DD-RSH-CAM predicts that orthorhombic ZnSiN<sub>2</sub> (+5.4% shear strain between [100] and [010]) has a calculated minimum direct band gap of 5.711 eV and a median energy of optical excitations of 11.34 eV. DFT (r2SCAN) predicts that InKAs [C2/m, monoclinic] has a bulk modulus B of 27 GPa. DFT (PBEsol) predicts that ZrHfB [P2/m, monoclinic] (+1.6% biaxial strain in the (001) plane, other dimensions held) has a density of states N(E) averaged over approximately E<sub>F</sub> ± 0.4 eV of 0.628 states/eV per atom, an energy relative to the unstrained structure of 8.560 meV per atom and a mean in-plane stress σ<sub>∥</sub> (positive = tensile) of 5.416 GPa. DFT (r2SCAN) gives BiLuO<sub>2</sub> [R-3m, rhombohedral] (+1.5% uniaxial strain along [0001]) a density of states N(E) averaged over approximately E<sub>F</sub> ± 0.2 eV of 0.116 states/eV per atom, an energy relative to the unstrained structure of 2.845 meV per atom and a σ (uniaxial, tension positive) of 3.623 GPa.